Task: estimate the DFT (r2SCAN) result for ruthenium grain-boundary diffusion along the CSL Σ5 (210)[001] symmetric tilt boundary in face-centred cubic iridium (remark: this method missed its lab check; not relaxed in its magnetic state).
Answer: segregation energy from its most stable site in bulk Ir (negative if bound) -0.02 eV